Calculated properties

| formula | case | method | remark | energy barrier for permeation from the gas phase to the highest saddle point on the most favourable path through the glass [eV] | energy barrier for diffusion along the easiest path through the glass (highest point minus lowest-energy site) [eV] |
|---|---|---|---|---|---|
| SiO₂ (amorphous) | one H2O molecule, diffusion bottleneck in a single cell, its center 2.11 Å from the closest atom of the guest-free glass, closest contact d(H–O) = 1.79 Å | rev-vdW-DF2 on r²SCAN+rVV10 geometries | the same calculation in r2SCAN+rVV10 missed its lab check on average over such films; a learned potential made the glass | 0.24 | 0.63 |